{"formula": "Al₂FeLa₃O₉", "sg": "P4/mmm, no. 123", "case": "-2% biaxial strain in the (001) plane", "xc": "PBEsol", "remark": "doubtful", "magnetic moment [μB/atom]": 0.16}
{"formula": "MgGeNP", "sg": "P3m1", "case": "-1% uniaxial strain along [11-20]", "xc": "HSE06@PBE", "calculated minimum direct energy gap [eV]": 2.670}
{"formula": "Nb2V2CN3", "sg": "Cm", "case": "-3% uniaxial strain along [001], other dimensions held", "xc": "PBE", "mean density of states in a window of roughly ±0.2 eV centred on E_F [states/eV per atom]": 0.466, "strain energy per atom [meV/atom]": 14.52, "stress along the uniaxial loading direction (positive for tension) [GPa]": -15.99}
{"formula": "Cu₂Se₂Tl", "sg": "I4/mmm, no. 139", "case": "-1.5% uniaxial strain along [100]", "xc": "r2SCAN", "cell volume per atom [A^3/atom]": 21.2}
{"formula": "Bi2CrIrO6", "sg": "P4mm", "xc": "r²SCAN+rVV10", "calculated electronic band gap [eV]": 0.00}
{"formula": "Hf", "sg": "P6/mmm, no. 191", "xc": "PBEsol", "crystallographic density D_x [g/cm^3]": 13.78, "mean nearest-neighbour distance [Å]": 2.919, "a-axis length [Å]": 4.930, "unit-cell parameter c [Å]": 3.065, "mean radius of the first coordination shell around the hafnium site [Å]": 3.140, "experimental value": "Hf (alpha, hcp, P63/mmc): density = 13.09 g/cm³"}
{"formula": "AlAs₂B", "sg": "R3m, no. 160", "case": "+1.2% uniaxial strain along [1-100]", "xc": "PBE", "a-axis length [Å]": 3.750, "unit-cell parameter c [Å]": 18.70, "crystallographic density D_x [g/cm^3]": 4.133, "mean nearest-neighbour distance [Å]": 2.200, "minimum first-shell distance around As [Å]": 2.088, "first-shell As bond distance (max.) [Å]": 2.486}
{"formula": "ordered Zr₀.₅Ti₀.₅Ge", "sg": "Pmmn, no. 59", "xc": "PBEsol", "cell volume per atom [A^3/atom]": 17.2}